FeCoNi (space group P3m1) by PET-OMat-S (machine-learned potential) -> frequency of the lowest Γ-point optical mode (negative values denote imaginary frequencies) 100.2 cm-1
HfTiGe2 (space group Pmma) by MACE-MPA-0 (machine-learned potential) (remark: doubtful) -> enthalpy of formation -0.44 eV/atom
MoPt2, (001) film, about 12 Å thick, with Ni for the outermost Pt by DFT (PBE) -> work function Φ 4.54 eV
Na3AsS4(001) surface (space group I-43m), film thickness 10.5 Å by DFT-LDA (remark: doubtful: it includes the strain energy of another functional's geometry) -> specific surface energy 0.46 J/m^2
Na4ZnCdS4(001) surface (space group I222), film thickness 16.3 Å by HSE06@PBE -> calculated energy band gap 3.12 eV
SrCa3Mg8 (space group P3m1), calcium-site yttrium (next to 1 Ca, 12 Mg and 3 Sr), 1 in every 9 substituted by DFT (PBE) -> density of electronic states g(E) within roughly 0.4 eV on either side of the Fermi level 0.724 states/eV per atom
Sr4Al6O13 (space group I-43m) by SevenNet-l3i5 (machine-learned potential) -> average volume per atom 16.7 Å^3/atom
zinc-blende SiGe(110) surface, 9.9-Å-thick slab passivated with hydrogen by BLYP -> E_vac − E_CBM 3.15 eV